Computed values

Nb$_{3}$GaN (#63) was studied in HSEsol, where its calculated E$_{gap}$ equals 0.0 eV.